[r²SCAN+rVV10] Sr2Rh3CuBi4 in P-4m2: interband contribution to ε2 at 0.5 eV = 55, interband contribution to ε2 at 0.75 eV = 37, interband contribution to ε2 at 1 eV = 27, interband contribution to ε2 at 1.25 eV = 20, interband contribution to ε2 at 1.5 eV = 16, interband contribution to ε2 at 2 eV = 9.5
[r²SCAN shifted to the HSE06 gap] La2SeF4 in P42/mnm: direct-transition absorption onset at α = 1 × 10⁴ cm⁻¹ = 4.58 eV, theoretical offset of the absorption onset above the band gap = 0.02 eV, direct-transition absorption onset at α = 10 × 10⁴ cm⁻¹ = 4.79 eV, absorption coefficient at 589 nm from direct transitions = 0.00 per μm, ideal PCE at 0.5 μm absorber thickness (direct transitions only) = 0.0 %
[r²SCAN] BiAlGeO5 in #55: average Bader charge of Bi = 2.04 e, average Bader charge of Al = 2.59 e, average Bader charge of Ge = 2.50 e, average Bader charge of O = -1.42 e
[r²SCAN] LaCu4Ga6 in P-6m2: interband contribution to ε2 at 0.5 eV = 128, interband contribution to ε2 at 0.75 eV = 68, interband contribution to ε2 at 1 eV = 50, interband contribution to ε2 at 1.25 eV = 50, interband contribution to ε2 at 1.5 eV = 44, interband contribution to ε2 at 2 eV = 27
[HSE] Ga27As25N2 in #1: theoretical Eg^SOC = 0.78 eV
[r²SCAN] BaMg2Pd2Ga2 in #166: σ_abs/V for a small spherical nanoparticle in water at λ = 400–700 nm = 33 μm²/μm³, σ_abs/V for a small spherical nanoparticle in water at λ = 700–1350 nm = 5.3 μm²/μm³
[r²SCAN] SrPtRhO6 in P312: mn* parallel to the (001) plane = 11 m0
[r²SCAN] SrIr2GeAs in #107: interband contribution to ε2 at 0.5 eV = 16, interband contribution to ε2 at 0.75 eV = 26, interband contribution to ε2 at 1 eV = 15, interband contribution to ε2 at 1.25 eV = 15, interband contribution to ε2 at 1.5 eV = 14, interband contribution to ε2 at 2 eV = 15